At the DFT-r2SCAN level, ScTi2Ru3 [P4/mmm] shows a formation energy per atom of -0.8 eV/atom.